DFT results

r2SCAN+SOC run on MgY3C (space group Pm-3m), neutral Mg vacancy, 40-atom cell finished: N(E) within ~0.4 eV of E_F = 0.833 states/eV per atom
rev-vdW-DF2 run on In2SnGeTe4 (space group P2/m) finished: formation energy = -0.25 eV per atom
r2SCAN run on LiBaInCl6 (space group P312), (11-20) slab, d_slab = 6.6 Å finished: ionization energy = 7.63 eV
PBEsol run on Mg4Pd3Au (space group R-3m), neutral Mg vacancy (14-fold site), 32-atom cell finished: N(E) within ~0.4 eV of E_F = 0.354 states/eV per atom